Computed values

tetragonal Ba$_{2}$IrO$_{4}$ [I4/mmm, no. 139], Se$_\text{O}$ (next to 1 Ir), substituted fraction x = 1/20; r²SCAN+D3(BJ); substitutional energy 3.01 eV
tetragonal FePt$_{2}$(001) surface [I4$_{1}$/amd, no. 141], 17.2 Å thin film; DFT (PBEsol); workfunction 5.27 eV
monoclinic Sc$_{2}$AgGa$_{2}$(010) surface [C2/m, no. 12], 6.3 Å thin film; rMS-RPBEl; workfunction 3.86 eV
La2Cu2Al3Ga3 [C2]; r²SCAN+D3(BJ)-ATM+SOC; formation energy -0.60 eV per atom
orthorhombic RbKAuAs(110) surface [Ama2, no. 40], 9.7 Å thin film; DFT (r2SCAN); calculated minimum vertical band gap 0.478 eV
orthorhombic CuAl$_{2}$O$_{4}$ [Fddd, no. 70], Ni$_\text{Cu}$, substituted fraction x = 1/4; DFT (PBEsol); substitutional energy -0.35 eV
monoclinic NaInSeTe [Cc, no. 9], Bi$_\text{Te}$, substituted fraction x = 1/8; DFT (PBEsol); substitutional energy 1.51 eV
tetragonal Rh$_{2}$Pt$_{3}$(101) surface [I4/mmm, no. 139], 8.1 Å thin film; HSE03 (remark: doubtful: it includes the strain energy of another functional's geometry); surface energy 2.19 J/m2
PbZnSeTe, In$_\text{Pb}$ in a sheet, substituted fraction x = 1/9; HISS; calculated largest energy gap near the Fermi level 0.897 eV; calculated energy of the lowest unoccupied state relative to the highest occupied state 0.852 eV; net spin magnetic moment per cell 1 μ_B; largest atomic spin magnetic moment 0.148 μ_B
orthorhombic MgZnTe$_{2}$(010) surface [Pna2$_{1}$, no. 33], 17.7 Å thin film; PET-OMat-S+D3(BJ) (machine-learned potential); surface energy 0.41 J/m2
orthorhombic K$_{2}$TlPO$_{4}$(100) surface [Imm2, no. 44], 8.5 Å thin film; HISS; VBM depth below vacuum 6.58 eV
rhombohedral ZnO(11$\bar{2}$0) surface [R3m, no. 160], 8.1 Å thin film; hybrid DFT (HSE06); calculated minimum vertical band gap 2.900 eV [observed: bulk ZnO (adamantine, P63mc): band gap = 3.3 eV (300 K)]
tetragonal Sr$_{2}$Ti$_{2}$As$_{2}$OF$_{2}$(100) surface [I4/mmm, no. 139], 4.0 Å thin film; DFT (r2SCAN); EA 3.13 eV
tetragonal Y$_{2}$HfN$_{3}$ [I4/mmm, no. 139], La$_\text{Y}$, substituted fraction x = 1/10; DFT (PBEsol); substitutional energy 1.69 eV
BaPdGa, (110) thin film, around 10 Å in thickness, indices relative to the ordered structure's axes; DFT (PBEsol); workfunction 2.38 eV
tetragonal SrRuCoAs$_{2}$ [I$\bar{4}$m2, no. 119]; DFT (r2SCAN); N(E) within ~0.4 eV of E$_{F}$ 0.411 states/eV per atom
Hf3TaSe8 [P-3m1], neutral Hf interstitial, 36-atom cell, from the pure elements; rev-vdW-DF2 (remark: doubtful: it includes the strain energy of another functional's geometry); ΔE$_{f}$ -1.19 eV
Ta5Sb4 [I4/m], neutral Ta vacancy (12-fold site), 27-atom cell, Sb-rich; hybrid DFT (HSE06) (remark: doubtful: it includes the strain energy of another functional's geometry); ΔE$_{f}$ 3.24 eV
monoclinic Ti$_{6}$PtNiSi$_{8}$ [Pm, no. 6], neutral V$_\text{Ti}$ (site 6 of 6), supercell size: 32 atoms; DFT (r2SCAN); average outward relaxation of the first-neighbor shell around the defect -0.090 angstrom; max. displacement of host atoms 0.148 angstrom
tetragonal Al$_{8}$Ge [I4/mmm, no. 139], Zn$_\text{Al}$ (next to 11 Al and 1 Ge), substituted fraction x = 1/24; DFT (r2SCAN) (remark: doubtful); substitutional energy 0.11 eV
MnAu$_{8}$Cu$_{2}$, (110) thin film, slab thickness of about 8 Å, indexed in the ordered cell, Au atoms nearest the surface replaced with Pd; hybrid DFT (HSE06); N(E) within ~0.2 eV of E$_{F}$ 0.212 states/eV per atom
tetragonal Hf$_{5}$CN$_{4}$ [I4/mmm, no. 139], neutral V$_\text{N}$ (site 1 of 2), 50-atom host supercell, chemical potentials taken from the elemental phases; DFT (PBEsol); ΔE$_{f}$ 3.58 eV
tetragonal Pd$_{2}$Ni(100) surface [I4/mmm, no. 139], 6.8 Å thin film; DFT-LDA (remark: doubtful: it includes the strain energy of another functional's geometry); surface energy 2.30 J/m2
rhombohedral Li$_{2}$PbF$_{6}$ [R3, no. 146], neutral V$_\text{F}$ (site 1 of 2), 36-atom host supercell, chemical potentials taken from the elemental phases; SevenNet-0 (machine-learned potential); ΔE$_{f}$ 2.19 eV